DFT results

Calculations on HI adsorbed on (110)-oriented molybdenum after prior adsorption of 2.3 C₅H₅ groups per nm² (1.75 nm² cell) with optB88-vdW//rev-vdW-DF2 (remark: the same calculation in rev-vdW-DF2 missed its lab check on clean surfaces; an adsorbed state may be short-lived; the clean surface's cell may differ in width) yield an E_ads − E_ads(clean surface), positive if weaker of -0.03 eV.
With RPBE//rev-vdW-DF2, we obtain for NH3* on Ru(0001) bearing 1.9 pre-adsorbed N,N′-dimethylacetamidinate (Me-amd) ligands per nm² (1.59 nm² cell, Me-amd: N,N'-dimethylacetamidinate) (remark: the same calculation in rev-vdW-DF2 missed its lab check on clean surfaces; the clean surface's cell may differ in width) an E_ads − E_ads(clean surface), positive if weaker of 0.38 eV.
Calculations on the N2H4 adsorbate on Rh(211) with an existing adlayer of 1.7 C5H4Me per nm² (1.78 nm² cell) with r²SCAN+rVV10//rev-vdW-DF2 (remark: the same calculation in rev-vdW-DF2 missed its lab check on clean surfaces; the layer has a lower arrangement that the search missed; the slab's lower magnetic state isn't used; the clean surface's cell may differ in width) yield an E_ads − E_ads(clean surface), positive if weaker of 0.30 eV.
Calculations on Ir(Me-amd)(CO)2 adsorbed on Ir(111) precovered with 6.2 CN per nm² (1.61 nm² cell, Me-amd: N,N'-dimethylacetamidinate) with r²SCAN+rVV10//rev-vdW-DF2 (remark: the same calculation in rev-vdW-DF2 missed its lab check on clean surfaces; the layer rearranges into a higher form than its reference, and a lower one may exist; the search may have missed a lower arrangement of the layer; it binds differently on the clean surface) yield an E_ads − E_ads(clean surface), positive if weaker of 0.26 eV.